Calculated properties

rhombohedral InGaS$_{3}$ (#161), ε$_{biax}$ = -1.5% in the (0001) plane by PBEsol → lowest optical phonon at the zone centre (negative if imaginary) 63.82 cm⁻¹
trigonal Ga$_{2}$AlAs$_{2}$Sb (#156), +1.5% axial strain along [11$\bar{2}$0] at fixed cross-section by r²SCAN → lowest optical phonon at the zone centre (negative if imaginary) 50.56 cm⁻¹
trigonal TaSnPtS$_{6}$ (#156) by rev-vdW-DF2 → lowest optical phonon at the zone centre (negative if imaginary) 23.08 cm⁻¹
trigonal YIn$_{5}$N$_{6}$ (#164) by PBEsol → lowest optical phonon at the zone centre (negative if imaginary) 61.57 cm⁻¹
rhombohedral MoVC$_{2}$ (#166) by PBEsol → lowest optical phonon at the zone centre (negative if imaginary) 102.8 cm⁻¹
PbSiGe2 (P-4m2) by PBE → lowest optical phonon at the zone centre (negative if imaginary) 53.60 cm⁻¹
trigonal Cd$_{4}$S$_{3}$Se (#156) by PBE → lowest optical phonon at the zone centre (negative if imaginary) 29.53 cm⁻¹
monoclinic Cu$_{2}$H$_{2}$OS (#6), under biaxial strain of +1.6% in the (001) plane, other dimensions fixed by MACE-MPA-0 (machine-learned potential) → lowest optical phonon at the zone centre (negative if imaginary) 74.78 cm⁻¹
Sn$_{2}$SSe, two-dimensional structure by PBE → lowest optical phonon at the zone centre (negative if imaginary) 50.38 cm⁻¹
orthorhombic BaSrZrSnO$_{6}$ (#47) by SevenNet-0 (machine-learned potential) → lowest optical phonon at the zone centre (negative if imaginary) -76.84 cm⁻¹
KTaO3 (Cmcm) by PBE → lowest optical phonon at the zone centre (negative if imaginary) -71.27 cm⁻¹, mean electronic relative permittivity 2.728, long-wavelength refractive index (mean over directions) 1.652 [lab value: KTaO3 (Pm-3m): electronic permittivity 4.592, refractive index 2.2 (at 632.8 nm)]
Zr2PtAg (P4/mmm), on the lattice of Zr2PtCu by EAM (force field) → lowest optical phonon at the zone centre (negative if imaginary) 118.8 cm⁻¹
zinc blende ZnS, sheared by +1.5% between the [110] and [001] axes by Stillinger-Weber (force field) → lowest optical phonon at the zone centre (negative if imaginary) 472.3 cm⁻¹
Ge3Si (R3m) by GFN1-xTB (tight binding) → lowest optical phonon at the zone centre (negative if imaginary) 57.33 cm⁻¹
CsCl-type CaTl (Pm-3m), +1.12% shear strain between [001] and [110] by PET-OMat-S (machine-learned potential) → lowest optical phonon at the zone centre (negative if imaginary) 115.5 cm⁻¹
TaMo₂ReS₈ (Pmm2, orthorhombic) by PET-OMAD-S+D3(BJ) (machine-learned potential) → lowest optical phonon at the zone centre (negative if imaginary) 34.96 cm⁻¹